Computed values

Q: What does r2SCAN meta-GGA give for the (10-4) surface of Y6Te2S in P21/c?
A: The work function is 3.11 eV.

Task: estimate the r2SCAN meta-GGA result for Cu₄CaP₃(101) surface in P4/mmm.
Answer: work function 3.11 eV

Task: estimate the r2SCAN meta-GGA result for Al₃Sc₇(012) surface in Immm.
Answer: work function 3.51 eV

Task: estimate the r2SCAN meta-GGA result for the (023) surface of Pd13Ge2 in P-1.
Answer: work function 5.02 eV

Q: What does r2SCAN+rVV10 give for the (10-1) surface of Fe3Al8 in C2/c?
A: The work function is 3.50 eV.

Q: What does r2SCAN meta-GGA give for Ti₃N₂(001) surface in Immm?
A: The work function is 3.40 eV.

Q: What does r2SCAN meta-GGA give for PtScGe(201) surface in Pnma?
A: The work function is 3.85 eV.

Q: What does r2SCAN meta-GGA give for VTi₆O₁₂(0001) surface in R-3?
A: The work function is 4.05 eV.